DFT results

1. MoWIrCu (F222): vdW-DF-C09 (remark: doubtful: it includes the strain energy of another functional's geometry) mixing energy relative to W2IrCu and Mo2IrCu in the I4/mmm structure -6.877 meV per atom